Calculations on NbP [Fm-3m] with r2SCAN meta-GGA yield an elastic tensor component C44 of 53.19 GPa, a polycrystalline Poisson's ratio ν (Hill average) of 0.285, an isotropic aggregate VP of 6.838 km s⁻¹, a polycrystalline transverse sound velocity of 3.749 km s⁻¹ and an elastic-constant Debye temperature TD of 491.3 K.
Calculations on ordered Zn0.25Hg0.75Se0.125S0.125Te0.75 [R3m] with PET-OMat-S (machine-learned potential) yield an elastic tensor component C44 of 10.85 GPa, a polycrystalline Poisson's ratio ν (Hill average) of 0.332, an isotropic aggregate VP of 2.829 km s⁻¹, a polycrystalline transverse sound velocity of 1.419 km s⁻¹ and an elastic-constant Debye temperature TD of 147.9 K.
Calculations on AlLi5N2Te [P4/mmm] with PET-OMat-S (machine-learned potential) yield an elastic tensor component C44 of 16.21 GPa.
Calculations on GaRu [Pm-3m] (in the RuSi lattice) with DFT (PBEsol) yield an elastic tensor component C44 of 175.2 GPa, an orientationally averaged unscreened plasma frequency of 8.012 eV, a directionally averaged resistivity–mean free path product of 5.474 10⁻¹⁶ Ω m², a polycrystalline Poisson's ratio ν (Hill average) of 0.316, an isotropic aggregate VP of 6.704 km s⁻¹ and a polycrystalline transverse sound velocity of 3.474 km s⁻¹.
Calculations on BP [R-3m] with PET-MAD-S 1.6+D3(BJ) (machine-learned potential) yield an elastic tensor component C44 of 135.9 GPa.
Calculations on Hf2Si2PI [P4mm] with SevenNet-0 (machine-learned potential) (remark: doubtful: it relaxed to a cell whose proportions differ from the given one's by over 8%) yield an elastic tensor component C44 of 21.31 GPa.
Calculations on Cu2NiRu [P4/mmm] with PET-OMat-S (machine-learned potential) yield an elastic tensor component C44 of 96.47 GPa, a polycrystalline Poisson's ratio ν (Hill average) of 0.356, an isotropic aggregate VP of 4.923 km s⁻¹, a polycrystalline transverse sound velocity of 2.327 km s⁻¹ and an elastic-constant Debye temperature TD of 338.3 K.
Calculations on GaSc6N7 [R-3m] with PET-OMAD-S+D3(BJ) (machine-learned potential) yield an elastic tensor component C44 of 127.2 GPa, a polycrystalline Poisson's ratio ν (Hill average) of 0.224, an isotropic aggregate VP of 9.154 km s⁻¹, a polycrystalline transverse sound velocity of 5.458 km s⁻¹ and an elastic-constant Debye temperature TD of 818.8 K.
Calculations on LiCs2SbBr6 [P4/mmm] with PET-OMat-S (machine-learned potential) yield an elastic tensor component C44 of 3.67 GPa.
Calculations on InGaAs2 [P3m1] with DFT (PBEsol) (remark: doubtful) yield an elastic tensor component C44 of 26.20 GPa, a polycrystalline Poisson's ratio ν (Hill average) of 0.285, an empirically predicted hardness HV of 4.558 GPa, an isotropic aggregate VP of 4.291 km s⁻¹, a polycrystalline transverse sound velocity of 2.352 km s⁻¹ and an elastic-constant Debye temperature TD of 265.5 K.
With PET-OMat-S (machine-learned potential), we obtain for AlVLa2O6 [P4/mmm] an elastic tensor component C44 of 83.77 GPa.
Calculations on SnP [Fm-3m] (in the SnAs lattice) with DFT (PBEsol) yield an elastic tensor component C44 of 31.12 GPa.
With GFN1-xTB (tight binding), we obtain for ordered Si0.5Sn0.5 [P3m1] an elastic tensor component C44 of 17.74 GPa, a polycrystalline Poisson's ratio ν (Hill average) of 0.343, an empirically predicted hardness HV of 3.179 GPa, an isotropic aggregate VP of 4.447 km s⁻¹, a polycrystalline transverse sound velocity of 2.177 km s⁻¹ and an elastic-constant Debye temperature TD of 241.3 K.
Calculations on MoTi2ZrN4 [R3m] with PET-MAD-S 1.6 (machine-learned potential) yield an elastic tensor component C44 of 177.3 GPa.
Calculations on SrBaAsCl [P4/mmm] with BLYP (remark: doubtful) yield an elastic tensor component C44 of 13.65 GPa, a polycrystalline Poisson's ratio ν (Hill average) of 0.235, an isotropic aggregate VP of 3.762 km s⁻¹, a polycrystalline transverse sound velocity of 2.215 km s⁻¹ and an elastic-constant Debye temperature TD of 222.7 K.
With PET-OMat-S (machine-learned potential), we obtain for BaSc2Zr [P-6m2] an elastic tensor component C44 of 4.73 GPa, a polycrystalline Poisson's ratio ν (Hill average) of 0.360, an isotropic aggregate VP of 3.401 km s⁻¹, a polycrystalline transverse sound velocity of 1.589 km s⁻¹ and an elastic-constant Debye temperature TD of 172.8 K.
Calculations on LuYAl2O6 [P3m1] with SevenNet-l3i5 (machine-learned potential) yield an elastic tensor component C44 of 37.77 GPa.
With MACE-MPA-0 (machine-learned potential), we obtain for Fe4GeSi3 [R3] an elastic tensor component C44 of 120.1 GPa.
Calculations on ordered InTe0.5Se0.25S0.25 [P3m1] with MACE-MPA-0+D3(BJ) (machine-learned potential) yield an elastic tensor component C44 of 7.01 GPa and a polycrystalline Poisson's ratio ν (Hill average) of 0.295.
Calculations on NiRuNbSi2 [I-4m2] with PET-OMat-S (machine-learned potential) yield an elastic tensor component C44 of 56.27 GPa, a polycrystalline Poisson's ratio ν (Hill average) of 0.347, an isotropic aggregate VP of 6.141 km s⁻¹, a polycrystalline transverse sound velocity of 2.973 km s⁻¹ and an elastic-constant Debye temperature TD of 412.3 K.
Calculations on AlSc2YN4 [I4/mmm] with PET-MAD-S 1.6 (machine-learned potential) yield an elastic tensor component C44 of 141.6 GPa.
Calculations on GaAlCaSe4 [I-4] with PET-MAD-S 1.6 (machine-learned potential) yield an elastic tensor component C44 of 18.39 GPa, a polycrystalline Poisson's ratio ν (Hill average) of 0.308, an isotropic aggregate VP of 3.332 km s⁻¹, a polycrystalline transverse sound velocity of 1.756 km s⁻¹ and an elastic-constant Debye temperature TD of 195.0 K.
With PET-MAD-S 1.6 (machine-learned potential), we obtain for PbSiP2 [P3m1] an elastic tensor component C44 of 0.31 GPa and a polycrystalline Poisson's ratio ν (Hill average) of 0.296.
Calculations on TiFe2SrO6 [P4/mmm] with CHGNet 0.3.0 (machine-learned potential) yield an elastic tensor component C44 of 61.20 GPa, a polycrystalline Poisson's ratio ν (Hill average) of 0.325, an isotropic aggregate VP of 7.417 km s⁻¹, a polycrystalline transverse sound velocity of 3.779 km s⁻¹ and an elastic-constant Debye temperature TD of 563.3 K.